First-principles data

Task: estimate the ωB97M-V//PBE0-D3(BJ) result for the gas-phase reaction SnMe3(NHtBu) → SnMe3(NH2) + Me2C=CH2 (remark: not checked against measurements).
Answer: enthalpy change of the reaction at 298 K 64.3 kJ/mol, Gibbs free energy change of the reaction at 298 K and 1 bar 7 kJ/mol, Gibbs free energy change of the reaction at 500 K and 1 bar -33 kJ/mol and Gibbs free energy change of the reaction at 700 K and 1 bar -73 kJ/mol

Q: What does LAK + Boltzmann transport with a constant mean free path give for NaZn₄Sb₃ in P6₃/mmc (r2SCAN-optimized geometry) (remark: not checked against measurements; its Fermi surface is small, so slight doping could change this greatly; it has a gap, or nearly one, in some functional, so may be no metal)?
A: The orbital magnetoresistance with the field perpendicular to the current (three-axis average, field × mean free path = 100 T nm) is 11 %, the orbital magnetoresistance with the field perpendicular to the current (three-axis average, field × mean free path = 1000 T nm) is 220 %, the orbital LMR at B × MFP = 100 T nm (mean of three axes) is 3.7 % and the orbital LMR at B × MFP = 1000 T nm (mean of three axes) is 15 %.

Q: What does transition-state theory on r2SCAN+rVV10 give for the reaction O-H* + AlMe2(OiPr) → O-AlMe(OiPr)* + CH4 (AlMe2(OiPr) = isopropoxodimethylaluminium) at a full inhibitor layer of aniline (bound by aniline + OH* → C6H6N* + H2O; 4.5 per nm²), less one molecule per cell, on a-Al₂O₃ with a surface OH coverage of 7.2 per nm² (10 Pa gas pressure, 1.11 nm² cell) (remark: not checked against measurements; an unconfirmed saddle; one patch of a glass that a learned potential made; other bonds change too; the slab has a lower form; with estimated vibrations)?
A: The Arrhenius activation energy of the surface reaction starting from the adsorbed state at 250 °C is 0.54 eV, the log₁₀ of the Arrhenius prefactor for the surface reaction starting from the adsorbed state, in s⁻¹, at 250 °C is 12.5, the common logarithm of the forward reaction rate coefficient (per second, from the adsorbed state) at 250 °C is 7.2, the log10 k_r (reverse reaction, k_r in s⁻¹) at 250 °C is 2.5 and the log10 of the reactive sticking probability at 250 °C is -6.5.

Task: estimate the DFT (PBEsol) result for wurtzite AlN with 4.17% Nd on the cation sublattice (zero stress, one Al₄₆Nd₂N₄₈ special quasirandom structure (SQS)) (remark: the same calculation in r2SCAN+rVV10 missed its lab check).
Answer: electromechanical coupling coefficient k_t² 7.7 %